Computed values

When ScVO4 (I41/amd) is measured, the density is 3600 kg/m³. With r2SCAN+U, we obtain for ScVO4 (space group Cmcm) a density of 3.40 g/cm³ and an energy above competing phases of 12 meV/atom.
Calculations on GeIrSe (space group P2₁/c, No. 14) with r2SCAN+rVV10 yield a density of 10.65 g/cm³, an energy above competing phases of 65 meV/atom and a cohesive energy of 5.20 eV/atom.
Calculations on Zn₂Rh₃Ti (space group P3̄m1, No. 164) with r2SCAN+rVV10 yield a density of 10.00 g/cm³, an energy above competing phases of 18 meV/atom, a cohesive energy of 5.01 eV/atom and a states at Fermi level of 0.34 per eV per atom.
With r2SCAN+rVV10, we obtain for chalcopyrite CuBSe₂ a density of 5.77 g/cm³ and a cohesive energy of 4.15 eV/atom.
With r2SCAN, we obtain for Ag₂₄TeS₇F₈ (space group R3, No. 146) a density of 7.10 g/cm³, an energy above competing phases of 41 meV/atom and a cohesive energy of 3.03 eV/atom.
Calculations on NbMo31O48 (space group R3) with r2SCAN+U yield a density of 6.62 g/cm³, an energy above competing phases of 26 meV/atom and a states at Fermi level of 0.14 per eV per atom.
Calculations on Cd31MnSe32 (space group P-1) with r2SCAN yield a density of 6.85 g/cm³, an energy above competing phases of 103 meV/atom and a cohesive energy of 2.50 eV/atom.
With r2SCAN, we obtain for Rh₂La₃ (space group R3̄, No. 148) a density of 7.79 g/cm³, an energy above competing phases of 18 meV/atom, a cohesive energy of 5.22 eV/atom and a states at Fermi level of 0.65 per eV per atom.
With r2SCAN, we obtain for half-Heusler NiScSb a density of 6.67 g/cm³, an energy above competing phases of -238 meV/atom and a cohesive energy of 4.71 eV/atom.
As measured, Ga3Pu (P63/mmc) has a density of 9.48 g/cm³ (Ni3Sn type, X-ray). Calculations on Ga₃Pu (space group P6₃/mmc, No. 194) with r2SCAN yield a density of 9.65 g/cm³, an energy above competing phases of -10 meV/atom, a cohesive energy of 3.41 eV/atom and a states at Fermi level of 0.67 per eV per atom.
With r2SCAN+rVV10, we obtain for MnIn7As8S32 (space group I-4) a density of 3.43 g/cm³, an energy above competing phases of 102 meV/atom and a cohesive energy of 3.32 eV/atom.
With r2SCAN, we obtain for Pb16PdZr12Ti3O48 (space group P1) a density of 7.97 g/cm³ and a cohesive energy of 5.90 eV/atom.
When YBiTe3 (Bi2Te2S type, R-3m) is measured, the density is 6.78 g/cm³ (directly measured density). Calculations on YBiTe3 (space group P21/m) with r2SCAN+D4 yield a density of 6.35 g/cm³ and an energy above competing phases of 30 meV/atom.
With r2SCAN+rVV10, we obtain for ZnAuMg (space group Pnma, No. 62) a density of 9.18 g/cm³, an energy above competing phases of 5 meV/atom, a cohesive energy of 2.83 eV/atom and a states at Fermi level of 0.34 per eV per atom.
In experiments on CaY2S4 (Pnma), the density is 3.48 g/cm³ (Yb3S4 type, low-temperature modification, X-ray). With r2SCAN, we obtain for CaY2S4 (space group Pnma) a density of 3.46 g/cm³, an energy above competing phases of -1 meV/atom and a cohesive energy of 5.58 eV/atom.
Calculations on Ir₁₆MoHf₁₅La₈ (space group P4̄m2, No. 115) (spin polarisation off) with r2SCAN yield a density of 12.98 g/cm³, a cohesive energy of 7.03 eV/atom and a states at Fermi level of 0.738 per eV per atom.